Simulation summary

Q: What does HSE06 + one-dimensional multiphonon theory give for As on the Zr site in monoclinic O₂Zr (P2₁/c) (net magnetization 0 μB (q = +1), 1 μB (q = 0)) (remark: one charge is never the lowest (negative U); one vibration describes it poorly; the host also self-traps holes; depends on where the coupling is taken; such values missed their lab check badly, and real capture can be far faster)?
A: The direct MPE hole capture cross section at room temperature (initial charge 0) is 2.2e-17 cm², the direct MPE hole capture cross section at 150 K (initial charge 0) is 1.4e-17 cm², the direct MPE hole capture cross section at 450 K (initial charge 0) is 3.8e-17 cm², the direct multiphonon hole capture coefficient at room temperature for the defect in charge state 0 is 1.4e-10 cm³/s and the thermal activation energy of σ_p near 300 K, hole capture by the defect in charge state 0 is 0.03 eV.

Q: What does r2SCAN + one-dimensional multiphonon theory with HSE06 coupling give for C on O's site in HfZrO4 (Pc) (on the O site with 1 Hf + 2 Zr neighbours at a mean 2.11 Å, net spin 0 μB at charge 0 and 1 μB at charge -1, in a metastable form at charge -1) (remark: one charge is never the lowest (negative U); a lower electronic state was found; one vibration describes it poorly; from an extrapolated curve; other routes probably dominate; such values missed their lab check badly, and real capture can be far faster)?
A: The direct multiphonon-emission cross section for conduction-band electron capture at room temperature, q = 0 is 4.5e-18 cm².

Q: What does HISS + one-dimensional multiphonon theory with HSE06 coupling give for Sb on the La site in A-La₂O₃ (spin magnetic moments of 0 and 1 μB in charge states +2 and +1, respectively, metastable in charge state +1) (remark: one charge is never the lowest (negative U); one vibration describes it poorly; other routes probably dominate; depends on where the coupling is taken; such values missed their lab check badly, and real capture can be far faster)?
A: The direct multiphonon-emission cross section for conduction-band electron capture at room temperature, q = +2 is 1.1e-14 cm².

Q: What does DD-r2SCAN + one-dimensional multiphonon theory with HSE06 coupling give for vanadium on the Al site in wurtzite AlN (P6₃mc) (net magnetization 0 μB (q = +2), 1 μB (q = +1)) (remark: other routes probably dominate; such values missed their lab check badly, and real capture can be far faster)?
A: The direct MPE hole capture cross section at room temperature (initial charge +1) is 7.6e-24 cm².

Task: estimate the HISS + one-dimensional multiphonon theory with HSE06 coupling result for Mn on the Ti site in rutile O₂Ti (P4₂/mnm) (net magnetization 4 μB (q = +1), 3 μB (q = 0)) (remark: the same atoms are lower as another defect; depends on the cell's size; the host also self-traps holes; from an extrapolated curve; such values missed their lab check badly, and real capture can be far faster).
Answer: direct MPE hole capture cross section at room temperature (initial charge 0) 9.5e-15 cm²

Task: estimate the HISS + one-dimensional multiphonon theory with HSE06 coupling result for substitutional Ge neighboring substitutional N in diamond cubic Si (Fd-3m) (net magnetization 1 μB (q = 0), 0 μB (q = -1)) (remark: from an extrapolated curve; other routes probably dominate; such values missed their lab check badly, and real capture can be far faster).
Answer: direct MPE hole capture cross section at room temperature (initial charge -1) 3.4e-20 cm²

Task: estimate the DD-r2SCAN + one-dimensional multiphonon theory with HSE06 coupling result for S on the N site neighboring a H interstitial defect in wurtzite GaN (P6₃mc) (spin magnetic moments of 1 and 0 μB in charge states +1 and 0, respectively, metastable in charge state +1) (remark: one charge is never the lowest (negative U); the pair isn't bound at some charges; such values missed their lab check badly, and real capture can be far faster).
Answer: direct MPE hole capture cross section at room temperature (initial charge 0) 1.2e-17 cm²

Task: estimate the r2SCAN + one-dimensional multiphonon theory with HSE06 coupling result for S on the O site neighboring a H interstitial defect in m-HfO₂ (O site, CN = 3 (Hf), d_avg = 2.08 Å, M = 1 μB (q = +2), 0 μB (q = +1)) (remark: it has rearranged away from the named sites; one charge is never the lowest (negative U); from an extrapolated curve; other routes probably dominate; such values missed their lab check badly, and real capture can be far faster).
Answer: direct multiphonon-emission cross section for conduction-band electron capture at room temperature, q = +2 1.4e-24 cm²

Task: estimate the HSE06 + one-dimensional multiphonon theory result for Mg on Zn's site next to a vacancy of In in InGaZnO4 (P2/m) (with its cations ordered, on the In site with 6 O neighbours at a mean 2.19 Å, net spin 2 μB at charge -1 and 1 μB at charge -2) (remark: the same atoms are lower as another defect; the carrier changes its orbital on the way; from an extrapolated curve; such values missed their lab check badly, and real capture can be far faster).
Answer: direct multiphonon-emission cross section for conduction-band electron capture at room temperature, q = -1 3.2e-18 cm², direct multiphonon-emission cross section for conduction-band electron capture at 150 K, q = -1 6.3e-19 cm², direct multiphonon-emission cross section for conduction-band electron capture at 450 K, q = -1 7e-18 cm², direct multiphonon electron capture coefficient at room temperature for the defect in charge state -1 7.6e-11 cm³/s and local Arrhenius activation energy of the electron-capture cross-section σ_n at about 300 K, trap charge -1 before capture 0.06 eV

Task: estimate the HSE06 + one-dimensional multiphonon theory result for B on C's site next to Mg on Si's site in 4H-SiC (P63mc) (on the hexagonal site of Si and the quasi-cubic site of C, net spin 1 μB at charge 0 and 0 μB at charge -1) (remark: one charge is never the lowest (negative U); from an extrapolated curve; near or past the s-wave limit, so it only shows fast capture; such values missed their lab check badly, and real capture can be far faster).
Answer: direct MPE hole capture cross section at room temperature (initial charge -1) 1e-13 cm², direct MPE hole capture cross section at 150 K (initial charge -1) 1.8e-13 cm², direct MPE hole capture cross section at 450 K (initial charge -1) 8.4e-14 cm², direct multiphonon hole capture coefficient at room temperature for the defect in charge state -1 9.4e-07 cm³/s and thermal activation energy of σ_p near 300 K, hole capture by the defect in charge state -1 -0.02 eV

Q: What does DD-r2SCAN + one-dimensional multiphonon theory with HSE06 coupling give for a Ta interstitial defect in beta-N₄Si₃ (spin magnetic moments of 1 and 0 μB in charge states 0 and -1, respectively, metastable in charge state -1) (remark: one charge is never the lowest (negative U); other routes probably dominate; such values missed their lab check badly, and real capture can be far faster)?
A: The direct multiphonon-emission cross section for conduction-band electron capture at room temperature, q = 0 is 5.3e-20 cm².

Task: estimate the HSE06 + one-dimensional multiphonon theory result for N on the O site neighboring a Zn vacancy in wurtzite OZn (P6₃mc) (net magnetization 2 μB (q = -1), 1 μB (q = -2)) (remark: one charge is never the lowest (negative U); the carrier changes its orbital on the way; such values missed their lab check badly, and real capture can be far faster).
Answer: direct multiphonon-emission cross section for conduction-band electron capture at room temperature, q = -1 2.5e-18 cm², direct multiphonon-emission cross section for conduction-band electron capture at 150 K, q = -1 8.2e-19 cm², direct multiphonon-emission cross section for conduction-band electron capture at 450 K, q = -1 3.9e-18 cm², direct multiphonon electron capture coefficient at room temperature for the defect in charge state -1 6e-11 cm³/s and local Arrhenius activation energy of the electron-capture cross-section σ_n at about 300 K, trap charge -1 before capture 0.03 eV

Task: estimate the HSE06 + one-dimensional multiphonon theory result for As on the Al site in α-Al₂O₃ (R-3c) (net magnetization 0 μB (q = +2), 1 μB (q = +1)) (remark: one charge is never the lowest (negative U); such values missed their lab check badly, and real capture can be far faster).
Answer: direct MPE hole capture cross section at room temperature (initial charge +1) 6.2e-23 cm², direct MPE hole capture cross section at 150 K (initial charge +1) 4.4e-24 cm², direct MPE hole capture cross section at 450 K (initial charge +1) 4.9e-22 cm², direct multiphonon hole capture coefficient at room temperature for the defect in charge state +1 4.9e-16 cm³/s and thermal activation energy of σ_p near 300 K, hole capture by the defect in charge state +1 0.12 eV